r2SCAN + Landauer transport gives Cl at the Σ3 [1$\bar{1}$0] symmetric tilt grain boundary with (111) boundary plane in bcc Mo (substituted for Mo, areal solute concentration 2.91 atoms/nm²) (remark: this method missed its lab check on pure metals' clean boundaries; the solute changed the boundary's structure; may not be converged) a specific resistance added to the clean boundary's of 0.209 fΩ m², a specific resistance of 0.996 fΩ m², a mean electron reflection probability of 54.6 % and a Landauer conductance per area of 0.5487 ×10¹⁵ S/m².
LAK + Landauer transport gives interstitial oxygen at an asymmetric 77° grain boundary in hexagonal close-packed ruthenium, boundary planes (9 $\bar{5}$ $\bar{4}$ $\bar{3}$)/($\bar{3}$ 8 $\bar{5}$ $\bar{7}$) (site 47 of 116, sorted from most to least stable with an ML potential, 1.09 solute atoms nm⁻²) (remark: the same calculation in r2SCAN missed its lab check on pure metals' clean boundaries) a specific resistance added to the clean boundary's of 0.087 fΩ m², a specific resistance of 0.800 fΩ m², a mean electron reflection probability (incident from the (9 -5 -4 -3) grain) of 54.3 %, a mean electron reflection probability (incident from the (-3 8 -5 -7) grain) of 57.8 % and a Landauer conductance per area of 0.7009 ×10¹⁵ S/m².